{"formula": "Au2InSi3", "sg": "P-4m2", "xc": "LDA", "D(E) averaged from about 0.2 eV below to about 0.2 eV above E_F [states/eV per atom]": 0.343}
{"formula": "hexagonal TiAu₂Ga intermetallic", "sg": "P6₃/mmc", "xc": "r2SCAN", "D(E) averaged from about 0.2 eV below to about 0.2 eV above E_F [states/eV per atom]": 0.712}
{"formula": "hexagonal V₄GaC₂As", "sg": "P6̄m2", "xc": "r2SCAN", "D(E) averaged from about 0.2 eV below to about 0.2 eV above E_F [states/eV per atom]": 0.533}
{"formula": "rhombohedral tantalum vanadium carbide (TaV₂C₂)", "sg": "R3̄m", "xc": "HSE06", "D(E) averaged from about 0.2 eV below to about 0.2 eV above E_F [states/eV per atom]": 0.370}
{"formula": "monoclinic zirconium cobalt silicide (Zr₂CoSi₂)", "sg": "C2/m", "case": "-1% strain applied along the [100] axis", "xc": "AM05", "D(E) averaged from about 0.2 eV below to about 0.2 eV above E_F [states/eV per atom]": 0.711}
{"formula": "tetragonal TiAgAu intermetallic", "sg": "I4mm", "xc": "HSE06", "D(E) averaged from about 0.2 eV below to about 0.2 eV above E_F [states/eV per atom]": 0.332, "spin polarization near E_F [%]": 29.31, "elastic stiffness constant C11 [GPa]": 127.0, "elastic stiffness constant C12 [GPa]": 128.1, "elastic stiffness constant C13 [GPa]": 79.65, "elastic stiffness constant C33 [GPa]": 197.6}
{"formula": "Nb3Hg", "sg": "Pm-3n", "xc": "WC", "D(E) averaged from about 0.2 eV below to about 0.2 eV above E_F [states/eV per atom]": 1.555}
{"formula": "cubic scandium tin oxide (Sc₆Sn₂O)", "sg": "Fm3̄m", "xc": "MGGAC", "D(E) averaged from about 0.2 eV below to about 0.2 eV above E_F [states/eV per atom]": 1.267}
{"formula": "orthorhombic hafnium titanium nitride (Hf₃TiN₄)", "sg": "Pmm2", "xc": "PBEsol", "D(E) averaged from about 0.2 eV below to about 0.2 eV above E_F [states/eV per atom]": 0.286}
{"formula": "hexagonal Zr₄AlC₂As", "sg": "P6̄m2", "xc": "WC", "D(E) averaged from about 0.2 eV below to about 0.2 eV above E_F [states/eV per atom]": 0.500}
{"formula": "tetragonal MgNb₂Ni₃ intermetallic", "sg": "P4/mmm", "xc": "MGGAC", "D(E) averaged from about 0.2 eV below to about 0.2 eV above E_F [states/eV per atom]": 0.679}
{"formula": "tetragonal HgPdAu₆ intermetallic", "sg": "I4/mmm", "xc": "BLYP", "remark": "doubtful", "D(E) averaged from about 0.2 eV below to about 0.2 eV above E_F [states/eV per atom]": 0.334}
{"formula": "cubic YPt₄In intermetallic", "sg": "F4̄3m", "xc": "r²SCAN+rVV10", "D(E) averaged from about 0.2 eV below to about 0.2 eV above E_F [states/eV per atom]": 0.538}
{"formula": "tetragonal LaNiGa₃ intermetallic", "sg": "I4̄m2", "xc": "PBEsol", "D(E) averaged from about 0.2 eV below to about 0.2 eV above E_F [states/eV per atom]": 0.510}
{"formula": "MoCoP", "sg": "P-62m", "xc": "PBEsol", "D(E) averaged from about 0.2 eV below to about 0.2 eV above E_F [states/eV per atom]": 0.708, "Hill shear modulus [GPa]": 142.3, "VRH-averaged elastic modulus E [GPa]": 365.0, "elastic stiffness constant C11 [GPa]": 476.0, "elastic stiffness constant C12 [GPa]": 197.9, "elastic stiffness constant C13 [GPa]": 186.4}
{"formula": "tetragonal titanium molybdenum germanide (TiMoGe)", "sg": "I4/mmm", "xc": "HSE12+SOC", "D(E) averaged from about 0.2 eV below to about 0.2 eV above E_F [states/eV per atom]": 0.461}
{"formula": "tetragonal Au₅Cu₃ intermetallic", "sg": "P4/mmm", "xc": "LDA", "D(E) averaged from about 0.2 eV below to about 0.2 eV above E_F [states/eV per atom]": 0.307}
{"formula": "hexagonal niobium iridium germanide (NbIrGe)", "sg": "P6̄m2", "xc": "vdW-DF-cx", "D(E) averaged from about 0.2 eV below to about 0.2 eV above E_F [states/eV per atom]": 0.328, "average v_F [10⁵ m/s]": 4.273}
{"formula": "WC-type NbN", "sg": "P6̄m2", "case": "-2% strain applied along the [112̄0] axis", "xc": "r²SCAN+D3(BJ)", "D(E) averaged from about 0.2 eV below to about 0.2 eV above E_F [states/eV per atom]": 0.081, "strain energy E_s [meV/atom]": 7.463, "uniaxial normal stress (compression negative) [GPa]": -11.50}
{"formula": "hexagonal Zr₃Au₃Cu₂ intermetallic", "sg": "P6̄2m", "xc": "r2SCAN", "D(E) averaged from about 0.2 eV below to about 0.2 eV above E_F [states/eV per atom]": 0.934, "Hill shear modulus [GPa]": 47.46, "VRH-averaged elastic modulus E [GPa]": 128.1, "elastic stiffness constant C11 [GPa]": 213.1, "elastic stiffness constant C12 [GPa]": 93.50, "elastic stiffness constant C13 [GPa]": 125.0}
{"formula": "tetragonal niobium titanium silicide (NbTiSi)", "sg": "I4/mmm", "xc": "r2SCAN", "D(E) averaged from about 0.2 eV below to about 0.2 eV above E_F [states/eV per atom]": 0.609}
{"formula": "TiCu2Al", "sg": "Fm-3m", "case": "+1% biaxial strain in the (110) plane", "xc": "PBEsol", "D(E) averaged from about 0.2 eV below to about 0.2 eV above E_F [states/eV per atom]": 0.429, "average v_F [10⁵ m/s]": 4.917, "strain energy E_s [meV/atom]": 2.350, "average of the two in-plane principal stresses (tension taken as positive) [GPa]": 2.807}
{"formula": "BaSrZn2", "sg": "P4/mmm", "xc": "PBEsol+D3(BJ)", "D(E) averaged from about 0.2 eV below to about 0.2 eV above E_F [states/eV per atom]": 0.653, "average v_F [10⁵ m/s]": 4.911}
{"formula": "orthorhombic LaAu intermetallic", "sg": "Cmcm", "case": "at the lattice parameters of LaNi", "xc": "r²SCAN+rVV10", "D(E) averaged from about 0.2 eV below to about 0.2 eV above E_F [states/eV per atom]": 0.643, "average v_F [10⁵ m/s]": 4.944}